Calculated properties

We ran SevenNet-l3i5 (machine-learned potential) on orthorhombic Bi3 S1 Sc4 in Cmmm and found that its polycrystalline shear modulus in the Voigt-Reuss-Hill approximation is 26.14 GPa, its VRH-averaged elastic modulus E is 70.48 GPa, its Poisson's ratio (Voigt–Reuss–Hill average) is 0.348, its polycrystalline longitudinal sound velocity is 4.024 km/s, its transverse acoustic velocity v_T in polycrystalline form is 1.942 km/s and its Debye temperature from elastic constants is 221.9 K.
We ran DFT-PBEsol on trigonal Al1 As3 Ga1 In1 in P3m1 and found that its V/N is 24.6 Å3/atom.
When trigonal N6 S2 Sn6 Te1 in P3̄1m is calculated with DFT-r2SCAN, the V/N is 15.9 Å3/atom.
We ran MS2 on trigonal C1 Ge3 Sn8 in P3m1 (biaxial ε_∥ = -3%, (0001) plane) and found that its mean density of states in a window of roughly ±0.4 eV centred on E_F is 0.195 states/eV per atom.